Calculated properties

r²SCAN + transition-state theory with a kT/h prefactor gives a host O atom near the interface of HfO$_2$ on Si(001) (0.3 Å into the amorphous HfO2 from interface 1, the upper (001) face of Si against HfO2, total charge +1, reaction: H in a bond of the channel → H on the interface's O) (remark: one path at one site in one model; more than one step, with one saddle converged; not checked against measurements) a log10 of the ZPE-corrected forward rate constant in s⁻¹ at 125 °C of -9.4, a log10 of the ZPE-corrected forward rate constant in s⁻¹ at 400 °C of 0.0, a log10 of the backward rate constant in s⁻¹, including ZPE correction, at 125 °C of 1.1 and a log10 of the backward rate constant in s⁻¹, including ZPE correction, at 400 °C of 6.2.